## ScSb (100)/TiN (100) junction
r2SCAN+rVV10 results
W_sep: 1.21 J m⁻²
shortest interatomic distance across the interface: 2.38 Å
V_CPD: 1.49 eV

## Cr (110) on PbWO4 (101)
r2SCAN+rVV10 results
remark: this method failed a lab check: a work of adhesion's change between two substrates
W_sep: 1.25 J m⁻²
work of adhesion Wad (at most 2γ_metal): 1.25 J m⁻²
Young–Dupré contact angle: 127 °